Simulation summary

## orthorhombic MgSiN2 (space group Pna21), at 300 K
r²SCAN results
cubic-to-harmonic force ratio in percent at classical thermal displacements: 12
percent of heat-carrying phonon scattering due to four-phonon processes: 2
percentage contribution of tunneling to thermal conductivity: 1

## dehydrated dioptase (CuSiO3), at 300 K
r²SCAN results
cubic-to-harmonic force ratio in percent at classical thermal displacements: 14
percent of heat-carrying phonon scattering due to four-phonon processes: 16
percentage contribution of tunneling to thermal conductivity: 7

## ZnIn2CrO6 (space group P1), at 300 K
r2SCAN+U results
cubic-to-harmonic force ratio in percent at classical thermal displacements: 16
percent of heat-carrying phonon scattering due to four-phonon processes: 8
percentage contribution of tunneling to thermal conductivity: 7

## RhNbO4 (space group P2/c), at 300 K
r²SCAN results
cubic-to-harmonic force ratio in percent at classical thermal displacements: 14
percent of heat-carrying phonon scattering due to four-phonon processes: 5
percentage contribution of tunneling to thermal conductivity: 3

## CeVO4Cl (space group C2/m), at 300 K
r²SCAN results
cubic-to-harmonic force ratio in percent at classical thermal displacements: 15
percent of heat-carrying phonon scattering due to four-phonon processes: 15
percentage contribution of tunneling to thermal conductivity: 14

## BiSiSe3 (space group R-3), at 600 K
r2SCAN+rVV10 results
cubic-to-harmonic force ratio in percent at classical thermal displacements: 24
percent of heat-carrying phonon scattering due to four-phonon processes: 14
percentage contribution of tunneling to thermal conductivity: 13

## AgCo2F6 (space group P-1), at 300 K
r2SCAN+U results
cubic-to-harmonic force ratio in percent at classical thermal displacements: 25
percent of heat-carrying phonon scattering due to four-phonon processes: 10
percentage contribution of tunneling to thermal conductivity: 13

## MgBeSi2P4 (space group I-4), at 600 K
r²SCAN results
cubic-to-harmonic force ratio in percent at classical thermal displacements: 22
percent of heat-carrying phonon scattering due to four-phonon processes: 12
percentage contribution of tunneling to thermal conductivity: 1